DFT (PBEsol) predicts that a neutral Zr-on-Ag antisite defect in Zr₂AuAg in P4mm (simulation box of 32 atoms) has a D(E) averaged from about 0.4 eV below to about 0.4 eV above EF of 0.680 states/eV per atom.